Computed values

compound & space group & system & functional & remark & result \\
\hline
CaBi₂Se₄ & R3̄m & electrons & r²SCAN + spin-orbit coupling & The undoped crystal's own electrons and holes change the coefficient by 10 μV/K or more up to 10¹⁸ per cm³ at 600 K and up to 10¹⁹ at 900 K, and the second set's often at heavier doping and lower temperature too. Those values hang on the gap, and on giving electrons and holes the same relaxation time. r2SCAN usually makes a gap too narrow. HSE06 gives these bands a gap of 0.58 eV & max. power factor/τ (T = 300 K) 2.2 ×10¹⁰ W/(m K² s); max. power factor/τ (T = 600 K) 7.5 ×10¹⁰ W/(m K² s); max. power factor/τ (T = 900 K) 14 ×10¹⁰ W/(m K² s) \\
a-SiAlLaON (26.6 at.% Si, 11.1 at.% Al, 3.3 at.% La, 27.8 at.% O and 31.3 at.% N) & - & - & r²SCAN+U with HSE06's shift & a learned potential made the glass & calculated Tauc band gap 4.868 eV; refractive index (633 nm) 1.874 \\
CuAuSn₂Se₄ & Fmm2 & - & r²SCAN+rVV10 & - & asymmetry parameter of the electric field gradient at Cu 0.69; main component V_zz of the EFG tensor at Au -43.6 ×10²¹ V/m²; asymmetry parameter of the electric field gradient at Au 0.18 \\
CaAu₂F₁₂ & P4̄m2 & - & r²SCAN+rVV10 & - & main component V_zz of the EFG tensor at Au -13.1 ×10²¹ V/m²; asymmetry parameter of the electric field gradient at Au 0.06 \\